Simulation summary

r2SCAN predicts that Y2Ir3Ge5 (P4mm) has a bulk modulus of 141 GPa.
Boltzmann equation in r2SCAN+D4 predicts that 2H-MoS2 (P63/mmc) (temperature: 300) has a mean lattice thermal conductivity at 300 K by the Boltzmann equation in r2SCAN of 67.45 W/(m K), a lattice thermal conductivity in r2SCAN with dispersion forces at 300 K in the worst direction of 1.89 W/(m K), a ratio of the best direction's lattice thermal conductivity to the worst's at 300 K by the Boltzmann equation in r2SCAN of 52.93, a mean width of the phonons, as a share of their frequency, in r2SCAN with dispersion forces at 300 K of 0.2 % and a share of the lattice thermal conductivity that is tunnelling between modes at 300 K by the Boltzmann equation in r2SCAN of 0.03 %. Experimentally, it has a thermal conductivity of 52 W/(m K) (298 K, few-layer).
PBEsol predicts that Cu<sub>2</sub>Ta<sub>4</sub>O<sub>11</sub> (C2/c) has a volume of 12.2 Å³ per atom.
at 0 K, r2SCAN predicts that BaSr<sub>6</sub>PbBe<sub>4</sub>Ti<sub>7</sub>O<sub>26</sub> (Cm) has a largest clamped Pockels coefficient r of 44.90 pm/V, a clamped n³r in the best direction of 508.3 pm/V and a largest clamped n³r over the permittivity along the field of 8.86 pm/V.
Boltzmann equation in r2SCAN predicts that actinium(III) oxide (P-3m1) (temperature: 300) has a mean lattice thermal conductivity in r2SCAN at 300 K of 3.8 W/(m K), a lattice thermal conductivity in its worst direction at 300 K by the Boltzmann equation in r2SCAN of 3.55 W/(m K), a ratio of the best direction's lattice thermal conductivity to the worst's at 300 K by the Boltzmann equation in r2SCAN of 1.11, a mean width of the phonons, as a share of their frequency, at 300 K by the Boltzmann equation in r2SCAN of 3.40 % and a share of the lattice thermal conductivity that is tunnelling between modes at 300 K by the Boltzmann equation in r2SCAN of 5.00 %.
r2SCAN+U gives CuBe<sub>2</sub>CrO<sub>4</sub> (P-3m1) a shear modulus of 95 GPa and a Young's modulus of 244 GPa.
HSE06 predicts that Ca<sub>2</sub>Mo<sub>3</sub>O<sub>8</sub> (P6<sub>3</sub>mc) has a volume of 12.5 Å³ per atom.
r2SCAN+rVV10 predicts that the orthorhombic Cs3AlBi2(100) surface (Pbca, #61) has a surface energy of 0.18 J/m².
PBEsol gives Ba5Pd4S (P42/mmc) a net moment of 0.00 μB per atom.
a photodiode's simulation (drift-diffusion, with HSE06's gap and carriers and r2SCAN+rVV10's spectrum) predicts that HgAsP (R3m) (remark: for evenly absorbed light, since the calculation absorbs none) has a photodiode bandwidth of 6.99 GHz and a saturation current density of 1205.8 A/cm².
HSE06 gives In<sub>5</sub>Ta<sub>5</sub>O<sub>4</sub>(CN<sub>2</sub>)F<sub>20</sub> (P4mm) a theoretical band gap of 4.12 eV.
Boltzmann transport with scattering in proportion to the density of states (r2SCAN's bands fitted to HSE06's, with spin-orbit coupling) gives Cs<sub>2</sub>NiTe<sub>2</sub> (Pnnm) a Seebeck coefficient with 10²¹ electrons per cm³ at 600 K, with scattering in proportion to the density of states of -145 μV/K and a Seebeck coefficient with 10²¹ holes per cm³ at 600 K, with scattering in proportion to the density of states of 29 μV/K.